First-principles data

Crystal & Space group & Case & Method & Remark & Result \\
\hline
Al4Co5Ge & #123 & -0.5% uniaxial strain along [001] & PBEsol+DMFT & - & largest paramagnetic-state d-shell local moment at long times 0.280 μB; instantaneous d-shell moment (maximum over sites) 1.340 μB; mass enhancement m*/m 1.480 \\
iron(III) tantalate & #119 & -1.2% biaxial strain in the (001) plane & PBEsol+DMFT & - & largest paramagnetic-state d-shell local moment at long times 4.705 μB; instantaneous d-shell moment (maximum over sites) 4.732 μB \\
Ti2Fe3S4 & Cm & - & PBEsol+DMFT & - & largest paramagnetic-state d-shell local moment at long times 2.364 μB; instantaneous d-shell moment (maximum over sites) 2.654 μB \\
manganese aluminum boride MAB phase & - & +3% biaxial strain in the (001) plane, other dimensions held & PBEsol+DMFT & - & largest paramagnetic-state d-shell local moment at long times 0.568 μB; instantaneous d-shell moment (maximum over sites) 1.932 μB; mass enhancement m*/m 1.740 \\
Pd4NbTi & #65 & - & PBEsol+DMFT & - & largest paramagnetic-state d-shell local moment at long times 0.126 μB; instantaneous d-shell moment (maximum over sites) 1.726 μB; mass enhancement m*/m 1.117 \\
GaAlCo8La2 & #71 & - & PBEsol+DMFT & - & largest paramagnetic-state d-shell local moment at long times 0.791 μB; instantaneous d-shell moment (maximum over sites) 1.596 μB; mass enhancement m*/m 2.425 \\
NbHfAsP & #187 & - & PBEsol+DMFT & - & largest paramagnetic-state d-shell local moment at long times 0.133 μB; instantaneous d-shell moment (maximum over sites) 1.740 μB; mass enhancement m*/m 1.076 \\
CoKSe2 & #160 & - & PBEsol+DMFT & - & largest paramagnetic-state d-shell local moment at long times 0.014 μB; instantaneous d-shell moment (maximum over sites) 1.301 μB \\
CuMo & #59 & - & PBEsol+DMFT & - & largest paramagnetic-state d-shell local moment at long times 0.062 μB; instantaneous d-shell moment (maximum over sites) 1.753 μB; mass enhancement m*/m 1.104 \\
Ru2ScP2 & #139 & - & PBEsol+DMFT & - & largest paramagnetic-state d-shell local moment at long times 0.031 μB; instantaneous d-shell moment (maximum over sites) 1.427 μB; mass enhancement m*/m 1.064 \\
Fe3Ni2Co & #12 & - & PBEsol+DMFT & - & largest paramagnetic-state d-shell local moment at long times 1.966 μB; instantaneous d-shell moment (maximum over sites) 2.445 μB \\
MoKCl6 & #148 & - & PBEsol+DMFT & - & largest paramagnetic-state d-shell local moment at long times 0.895 μB; instantaneous d-shell moment (maximum over sites) 1.798 μB; mass enhancement m*/m 1.812 \\
InCuNiTi & #216 & - & PBEsol+DMFT & - & largest paramagnetic-state d-shell local moment at long times 0.135 μB; instantaneous d-shell moment (maximum over sites) 1.656 μB; mass enhancement m*/m 1.236 \\
Mn3BiI3 & Pm & - & PBEsol+DMFT & not the ground state & largest paramagnetic-state d-shell local moment at long times 4.846 μB; instantaneous d-shell moment (maximum over sites) 4.862 μB \\
Au3NbTe4 & P-43m & - & PBEsol+DMFT & - & largest paramagnetic-state d-shell local moment at long times 0.047 μB; instantaneous d-shell moment (maximum over sites) 1.743 μB \\
ZnPd2Sc3 & #123 & - & PBEsol+DMFT & - & largest paramagnetic-state d-shell local moment at long times 0.019 μB; instantaneous d-shell moment (maximum over sites) 0.738 μB; mass enhancement m*/m 1.004 \\
Mo2ZrSiC4 & #156 & - & PBEsol+DMFT & - & largest paramagnetic-state d-shell local moment at long times 0.123 μB; instantaneous d-shell moment (maximum over sites) 1.717 μB; mass enhancement m*/m 1.050 \\
MoTaNb2 & #12 & - & PBEsol+DMFT & - & largest paramagnetic-state d-shell local moment at long times 0.100 μB; instantaneous d-shell moment (maximum over sites) 1.762 μB; mass enhancement m*/m 1.079 \\
Lu2Pd2PBiO2 & #99 & - & PBEsol+DMFT & - & largest paramagnetic-state d-shell local moment at long times 0.045 μB; instantaneous d-shell moment (maximum over sites) 0.775 μB; mass enhancement m*/m 1.028 \\
CoAuP & #129 & - & PBEsol+DMFT & - & largest paramagnetic-state d-shell local moment at long times 0.137 μB; instantaneous d-shell moment (maximum over sites) 1.363 μB; mass enhancement m*/m 1.206 \\
ferric vanadate & #22 & - & PBEsol+DMFT & - & largest paramagnetic-state d-shell local moment at long times 4.499 μB; instantaneous d-shell moment (maximum over sites) 4.554 μB \\
ZnPdLa2As2O2 & #115 & +1.6% uniaxial strain along [100], other dimensions held & PBEsol+DMFT & - & largest paramagnetic-state d-shell local moment at long times 0.056 μB; instantaneous d-shell moment (maximum over sites) 0.769 μB; mass enhancement m*/m 1.023 \\
copper(II) oxide & #131 & +2.4% uniaxial strain along [001] & PBEsol+DMFT & - & largest paramagnetic-state d-shell local moment at long times 0.833 μB; instantaneous d-shell moment (maximum over sites) 0.937 μB \\
MnSr2SO6 & #225 & - & PBEsol+DMFT & not the ground state & largest paramagnetic-state d-shell local moment at long times 4.770 μB; instantaneous d-shell moment (maximum over sites) 4.794 μB \\